GaSe with 50% InSe, doped with 10^16.3 cm⁻³ Cd, grown at 575 °C with anion share 1 by r²SCAN => log10 of the free hole concentration p in cm⁻³ 16.26, acceptor energy level 0.0915 eV, log₁₀ of the charge carried by compensating defects in e per cm³ 12.34, dopant supersaturation -0.142 eV
P-doped CuGaSe2 (10^16 cm⁻³) grown at 950 °C with an anion share of 0.5 and a Cu share of 1 by r²SCAN => acceptor energy level 0.0408 eV, dopant supersaturation -0.713 eV